Calculated properties

With r²SCAN+rVV10, we obtain for Ba6Ag2Zn (Fmmm) an exfoliation energy of 46.4 meV/Å², an exfoliation energy of 260 meV/atom, a layer states at Fermi level of 0.86 per eV per atom, a layer work function of 2.87 eV and a layer net moment of 2.45 μB per formula unit.

With r²SCAN+rVV10, we obtain for Y2FeB (R3m) an exfoliation energy of 104.0 meV/Å², an exfoliation energy of 299 meV/atom, a layer states at Fermi level of 0.30 per eV per atom, a layer work function of 3.59 eV and a layer net moment of 0.55 μB per formula unit.

Calculations on Ba4IrPt (C2/c) with r²SCAN+rVV10 yield an exfoliation energy of 32.0 meV/Å², an exfoliation energy of 151 meV/atom, a layer states at Fermi level of 0.68 per eV per atom, a layer work function of 2.45 eV and a layer thickness between outermost nuclei of 6.68 Å.

Calculations on TlBr2F (C2/m) with r²SCAN+rVV10 yield an exfoliation energy of 8.6 meV/Å², an exfoliation energy of 40 meV/atom and an exfoliation energy from a better stacking of 9.5 meV/Å².

With r²SCAN+rVV10, we obtain for C5H10Ag2N4S2 (P2/c) an exfoliation energy of 24.3 meV/Å², an exfoliation energy of 43 meV/atom, a layer ionisation energy of 4.68 eV and a layer electron affinity of 1.30 eV.

With r²SCAN+rVV10, we obtain for Pd3P2S8 (P-3m1) an exfoliation energy of 23.6 meV/Å², an exfoliation energy of 75 meV/atom, a layer ionisation energy of 6.76 eV, a layer electron affinity of 4.64 eV and a layer thickness between outermost nuclei of 8.67 Å.

With r²SCAN+rVV10, we obtain for PdGe2Te4 (R-3m) an exfoliation energy of 21.3 meV/Å², an exfoliation energy of 43 meV/atom, a layer states at Fermi level of 0.49 per eV per atom, a layer work function of 4.53 eV and a layer thickness between outermost nuclei of 9.88 Å.

Calculations on Li2ZrCl6 (R-3) with r²SCAN+rVV10 yield an exfoliation energy of 11.4 meV/Å², an exfoliation energy of 44 meV/atom, a layer ionisation energy of 8.53 eV and a layer electron affinity of 4.35 eV.

With r²SCAN+rVV10, we obtain for MnSnSe4 (P2/m) an exfoliation energy of 17.9 meV/Å², an exfoliation energy of 71 meV/atom, an exfoliation energy from a better stacking of 20.3 meV/Å², a layer states at Fermi level of 0.08 per eV per atom and a layer band overlap of 0.09 eV.

With r²SCAN+rVV10, we obtain for ZrSnF6 (P2/c) an exfoliation energy of 23.4 meV/Å², an exfoliation energy of 61 meV/atom, an exfoliation energy without relaxing the layer of 38.6 meV/Å² and a layer ionisation energy of 7.13 eV.

Calculations on Mg2P2Se6 (R-3) with r²SCAN+rVV10 yield an exfoliation energy of 15.2 meV/Å², an exfoliation energy of 54 meV/atom, a layer ionisation energy of 6.26 eV, a layer electron affinity of 3.80 eV and a layer thickness between outermost nuclei of 3.43 Å.

Calculations on PtTi3S8 (R-3m) with r²SCAN+rVV10 yield an exfoliation energy of 19.0 meV/Å², an exfoliation energy of 63 meV/atom, an exfoliation energy from a better stacking of 21.1 meV/Å² and a layer ionisation energy of 6.15 eV.